Ta at the coincidence interface of Ru(0001) with two sheets of graphene, most stable site, one solute atom per 0.82 nm², matched at 13:16 surface cells, rotated by 13.9°, graphene strained by -1% and -1%; r2SCAN+rVV10 (remark: an idealized interface, with no sites tried inside the graphene); shortest Ta-C distance from the solute: 2.45 Å; shortest Ta-Ru distance from the solute: 2.70 Å; Bader charge of the Ta solute: 1.40 e; Hirshfeld magnetic moment of the Ta solute: 0.00 μB; Voronoi volume of the Ta solute: 14.3 Å³